* 2H-MoSe2 (space group P63/mmc) with P replacing 2.08% of the Se atoms (6.7×10²⁰ cm⁻³), bulk layered host at its undoped r2SCAN+rVV10 lattice constants, regularly spaced neutral dopants, without spin-orbit effects: HSE06 on r²SCAN+rVV10 geometries (remark: not checked against measurements) valence-band shift ΔEv relative to the undoped crystal, aligned at the host cores 0.197 eV, VBM spectral weight 85 %, phosphorus character of the valence band edge 6.4 %, energy shift of the bottom of the conduction band on doping, with the cores of the host atoms lined up 0.036 eV, unfolded spectral weight of the conduction band minimum 98 %, phosphorus character of the conduction band edge 0.2 %
* Mo-doped MgZnO2 (Pmc2₁) with 3.12% of the Mg sites replaced by Mo (6.6×10²⁰ cm⁻³), ordered alloy, periodic array of neutral dopants, at the undoped r2SCAN lattice, site symmetry 1, no spin-orbit coupling: r²SCAN (remark: not checked against measurements; another form is close in energy, and other methods may prefer it) valence-band shift ΔEv relative to the undoped crystal, aligned at the host cores -0.014 eV, VBM spectral weight 91 %, molybdenum character of the valence band edge 0.1 %, VB edge exchange splitting (minority spin minus majority spin) 0.005 eV, energy shift of the bottom of the conduction band on doping, with the cores of the host atoms lined up -0.101 eV, unfolded spectral weight of the conduction band minimum 64 %
* AlP:Be (F-43m, N_Be = 7.6×10²⁰ cm⁻³, 3.12% of Al sites), periodic dopants in charge state q = 0, undoped lattice parameters from r2SCAN, w/o SOC: HSE06 on r²SCAN geometries (remark: not checked against measurements) valence-band shift ΔEv relative to the undoped crystal, aligned at the host cores 0.118 eV, VBM spectral weight 98 %, beryllium character of the valence band edge 1.0 %, energy shift of the bottom of the conduction band on doping, with the cores of the host atoms lined up 0.077 eV, unfolded spectral weight of the conduction band minimum 100 %, beryllium character of the conduction band edge 0.8 %
* ZnSe:P (F-43m, N_P = 3.4×10²⁰ cm⁻³, 1.56% of Se sites), periodic dopants in charge state q = 0, undoped lattice parameters from r2SCAN, w/o SOC: r²SCAN (remark: not checked against measurements) valence-band shift ΔEv relative to the undoped crystal, aligned at the host cores 0.093 eV, VBM spectral weight 83 %, phosphorus character of the valence band edge 8.1 %, energy shift of the bottom of the conduction band on doping, with the cores of the host atoms lined up 0.040 eV, unfolded spectral weight of the conduction band minimum 99 %, phosphorus character of the conduction band edge 0.7 %
* GaAs (F-43m) with F on 3.12% of the As sites (6.9×10²⁰ cm⁻³), periodically repeated neutral impurities of C2v symmetry, r2SCAN lattice of the pure host, spin-orbit coupling not included: LAK on r²SCAN geometries (remark: not checked against measurements) valence-band shift ΔEv relative to the undoped crystal, aligned at the host cores -0.081 eV, VBM spectral weight 87 %, fluorine character of the valence band edge 0.4 %, energy shift of the bottom of the conduction band on doping, with the cores of the host atoms lined up 0.060 eV, unfolded spectral weight of the conduction band minimum 74 %, fluorine character of the conduction band edge 0.1 %
* Zn2SnO4 (P4122) with Ge on 12.5% of the Zn sites (3.1×10²¹ cm⁻³), periodic array of neutral dopants, site beside 4 O, at the undoped r2SCAN lattice, site symmetry 2, no spin-orbit coupling: LAK on r²SCAN geometries (remark: not checked against measurements; another form is close in energy, and other methods may prefer it) valence-band shift ΔEv relative to the undoped crystal, aligned at the host cores -0.028 eV, VBM spectral weight 92 %, germanium character of the valence band edge 0.2 %
* bulk GaSb (F-43m) in which S substitutes for 6.25% of the Sb (N_S = 1.1×10²¹ cm⁻³), neutral dopant repeated periodically, cell clamped at the dopant-free r2SCAN+rVV10 lattice, SO coupling ignored: HSE06 on r²SCAN geometries (remark: not checked against measurements) valence-band shift ΔEv relative to the undoped crystal, aligned at the host cores -0.148 eV, VBM spectral weight 91 %, sulfur character of the valence band edge 1.8 %, energy shift of the bottom of the conduction band on doping, with the cores of the host atoms lined up -0.520 eV, unfolded spectral weight of the conduction band minimum 79 %, sulfur character of the conduction band edge 4.8 %
* bulk GaP (F-43m) in which Si substitutes for 6.25% of the P (N_Si = 1.5×10²¹ cm⁻³), periodic dopants in charge state q = 0, undoped lattice parameters from r2SCAN, w/o SOC: TASK on r²SCAN geometries (remark: not checked against measurements) valence-band shift ΔEv relative to the undoped crystal, aligned at the host cores 0.289 eV, VBM spectral weight 89 %, silicon character of the valence band edge 8.1 %, energy shift of the bottom of the conduction band on doping, with the cores of the host atoms lined up 0.069 eV, unfolded spectral weight of the conduction band minimum 99 %, silicon character of the conduction band edge 1.3 %
* Zn2SnO4 (P4122) with 12.5% Zr substitution for Zn (3.1×10²¹ cm⁻³), neutral impurity under periodic boundary conditions, site surrounded by 4 O, site-symmetry group 1, cell held at the undoped r2SCAN lattice, without spin-orbit coupling: TASK on r²SCAN geometries (remark: not checked against measurements; the host is distorted throughout the cell; another form is close in energy, and other methods may prefer it) valence-band shift ΔEv relative to the undoped crystal, aligned at the host cores -0.072 eV, VBM spectral weight 71 %, zirconium character of the valence band edge 0.2 %
* Ta_Ti-doped TiO2 anatase (I41/amd) at 6.25% Ti-site occupancy (1.8×10^21 cm^-3), periodic dopants in charge state q = 0, undoped lattice parameters from r2SCAN, w/o SOC: r²SCAN (remark: not checked against measurements) valence-band shift ΔEv relative to the undoped crystal, aligned at the host cores -0.117 eV, VBM spectral weight 99 %, tantalum character of the valence band edge 0.2 %, energy shift of the bottom of the conduction band on doping, with the cores of the host atoms lined up 0.023 eV, unfolded spectral weight of the conduction band minimum 99 %, tantalum character of the conduction band edge 3.2 %
* Sb-substituted 2H-WS2 (P63/mmc, 6.25% of the S sublattice, 2.3×10²¹ dopants/cm³), bulk layered host at its undoped r2SCAN+rVV10 lattice constants, regularly spaced neutral dopants, without spin-orbit effects: r²SCAN on r²SCAN+rVV10 geometries (remark: not checked against measurements; its carriers are neither clearly free nor bound) valence-band shift ΔEv relative to the undoped crystal, aligned at the host cores 0.172 eV, VBM spectral weight 93 %, antimony character of the valence band edge 4.5 %, VB edge exchange splitting (minority spin minus majority spin) 0.035 eV, energy shift of the bottom of the conduction band on doping, with the cores of the host atoms lined up 0.012 eV, unfolded spectral weight of the conduction band minimum 92 %
* 3C-SiC (F-43m) with Mg on 6.25% of the C sites (3.0×10²¹ cm⁻³), periodic array of neutral dopants, at the undoped r2SCAN lattice, site symmetry 3m, no spin-orbit coupling: r²SCAN (remark: not checked against measurements; another form is close in energy, and other methods may prefer it) valence-band shift ΔEv relative to the undoped crystal, aligned at the host cores -0.325 eV, VBM spectral weight 62 %, magnesium character of the valence band edge 0.5 %, energy shift of the bottom of the conduction band on doping, with the cores of the host atoms lined up -0.126 eV, unfolded spectral weight of the conduction band minimum 74 %, magnesium character of the conduction band edge 0.9 %
* rhombohedral InGaZnO4 (R3m) with Sc substituting for 11.1% of the Ga (1.4×10²¹ dopants per cm³), Ga/Zn layer-ordered crystal, periodic neutral dopants, pristine r2SCAN cell, no SOC: r²SCAN (remark: not checked against measurements) valence-band shift ΔEv relative to the undoped crystal, aligned at the host cores 0.005 eV, VBM spectral weight 99 %, scandium character of the valence band edge 0.3 %, energy shift of the bottom of the conduction band on doping, with the cores of the host atoms lined up 0.134 eV, unfolded spectral weight of the conduction band minimum 96 %, scandium character of the conduction band edge 0.9 %
* crystalline germanium (Fd-3m) with 3.4×10²⁰ cm⁻³ of beryllium impurities occupying 0.781% of the lattice sites, periodic charge-neutral doping, pristine r2SCAN lattice constants, SOC not included, using the L-valley conduction band edge: r²SCAN (remark: not checked against measurements) valence-band shift ΔEv relative to the undoped crystal, aligned at the host cores 0.080 eV, VBM spectral weight 97 %, beryllium character of the valence band edge 1.2 %, energy shift of the bottom of the conduction band on doping, with the cores of the host atoms lined up 0.043 eV, unfolded spectral weight of the conduction band minimum 98 %, beryllium character of the conduction band edge 0.2 %
* GaAlAs2 (P-4m2) with C on 6.25% of the As sites (1.4×10²¹ cm⁻³), ordered alloy, periodic array of neutral dopants, at the undoped r2SCAN lattice, no spin-orbit coupling: TASK on r²SCAN geometries (remark: not checked against measurements) valence-band shift ΔEv relative to the undoped crystal, aligned at the host cores 0.098 eV, VBM spectral weight 96 %, carbon character of the valence band edge 3.3 %, energy shift of the bottom of the conduction band on doping, with the cores of the host atoms lined up 0.024 eV, unfolded spectral weight of the conduction band minimum 96 %, carbon character of the conduction band edge 2.0 %
* InN (P63mc) with Te on 2.78% of the N sites (8.9×10²⁰ cm⁻³), periodic array of neutral dopants, at the undoped r2SCAN lattice, no spin-orbit coupling: TASK on r²SCAN geometries (remark: not checked against measurements) valence-band shift ΔEv relative to the undoped crystal, aligned at the host cores 0.014 eV, VBM spectral weight 91 %, tellurium character of the valence band edge 5.9 %, energy shift of the bottom of the conduction band on doping, with the cores of the host atoms lined up -0.033 eV, unfolded spectral weight of the conduction band minimum 96 %, tellurium character of the conduction band edge 1.0 %
* ZnTe:Li (F-43m, N_Li = 2.8×10²⁰ cm⁻³, 1.56% of Zn sites), neutral dopant repeated periodically, cell clamped at the dopant-free r2SCAN+rVV10 lattice, SO coupling ignored: TASK on r²SCAN geometries (remark: not checked against measurements) valence-band shift ΔEv relative to the undoped crystal, aligned at the host cores 0.029 eV, VBM spectral weight 98 %, lithium character of the valence band edge 0.2 %, energy shift of the bottom of the conduction band on doping, with the cores of the host atoms lined up 0.031 eV, unfolded spectral weight of the conduction band minimum 96 %, lithium character of the conduction band edge 0.0 %
* GaN (space group P63mc) doped with 2.7×10²¹ cm⁻³ F (6.25% of the N sublattice), supercell with periodic neutral dopants, lattice constants from r2SCAN for the undoped host, m site, no spin-orbit: TASK on r²SCAN geometries (remark: not checked against measurements; another form is close in energy, and other methods may prefer it) valence-band shift ΔEv relative to the undoped crystal, aligned at the host cores -0.139 eV, VBM spectral weight 82 %, fluorine character of the valence band edge 0.5 %
* bulk ZnSe (F-43m) in which In substitutes for 6.25% of the Zn (N_In = 1.4×10²¹ cm⁻³), periodic dopants in charge state q = 0, undoped lattice parameters from r2SCAN, w/o SOC: r²SCAN (remark: not checked against measurements; its carriers are neither clearly free nor bound) valence-band shift ΔEv relative to the undoped crystal, aligned at the host cores -0.005 eV, VBM spectral weight 97 %, indium character of the valence band edge 0.7 %, VB edge exchange splitting (minority spin minus majority spin) 0.021 eV, energy shift of the bottom of the conduction band on doping, with the cores of the host atoms lined up -0.219 eV, unfolded spectral weight of the conduction band minimum 86 %
* P-4m2 phase of GaAlAs2 in which zinc substitutes for 12.5% of the gallium atoms (1.4×10²¹ dopants per cm³), ordered alloy, periodic dopants in charge state q = 0, undoped lattice parameters from r2SCAN, w/o SOC: LAK on r²SCAN geometries (remark: not checked against measurements) valence-band shift ΔEv relative to the undoped crystal, aligned at the host cores 0.148 eV, VBM spectral weight 96 %, zinc character of the valence band edge 4.1 %, energy shift of the bottom of the conduction band on doping, with the cores of the host atoms lined up 0.172 eV, unfolded spectral weight of the conduction band minimum 95 %, zinc character of the conduction band edge 2.8 %
* AlN (space group P63mc) doped with 3.0×10²¹ cm⁻³ Sn (6.25% of the Al sublattice), periodic dopants in charge state q = 0, undoped lattice parameters from r2SCAN, w/o SOC: r²SCAN (remark: not checked against measurements; its carriers are neither clearly free nor bound) valence-band shift ΔEv relative to the undoped crystal, aligned at the host cores -0.033 eV, VBM spectral weight 89 %, tin character of the valence band edge 1.8 %, VB edge exchange splitting (minority spin minus majority spin) 0.072 eV
* AlP (F-43m) with Ge on 3.12% of the Al sites (7.6×10²⁰ cm⁻³), periodic array of neutral dopants, at the undoped r2SCAN lattice, no spin-orbit coupling: HSE06 on r²SCAN geometries (remark: not checked against measurements; its carriers are neither clearly free nor bound) valence-band shift ΔEv relative to the undoped crystal, aligned at the host cores -0.017 eV, VBM spectral weight 100 %, germanium character of the valence band edge 0.6 %, VB edge exchange splitting (minority spin minus majority spin) 0.011 eV, energy shift of the bottom of the conduction band on doping, with the cores of the host atoms lined up -0.029 eV, unfolded spectral weight of the conduction band minimum 99 %
* InP:Y (F-43m, N_Y = 6.1×10²⁰ cm⁻³, 3.12% of In sites), neutral dopant repeated periodically, cell clamped at the dopant-free r2SCAN+rVV10 lattice, SO coupling ignored: r²SCAN (remark: not checked against measurements) valence-band shift ΔEv relative to the undoped crystal, aligned at the host cores -0.061 eV, VBM spectral weight 97 %, yttrium character of the valence band edge 2.0 %, energy shift of the bottom of the conduction band on doping, with the cores of the host atoms lined up 0.054 eV, unfolded spectral weight of the conduction band minimum 95 %, yttrium character of the conduction band edge 0.2 %
* 2H-MoTe2 (space group P63/mmc) with Br replacing 1.56% of the Te atoms (4.1×10²⁰ cm⁻³), bulk layered, fixed cell of the undoped crystal (r2SCAN+rVV10), periodic neutral dopants, 3m site, SOC excluded: TASK on r²SCAN+rVV10 geometries (remark: not checked against measurements; another form is close in energy, and other methods may prefer it) valence-band shift ΔEv relative to the undoped crystal, aligned at the host cores -0.013 eV, VBM spectral weight 99 %, bromine character of the valence band edge 0.1 %, VB edge exchange splitting (minority spin minus majority spin) 0.027 eV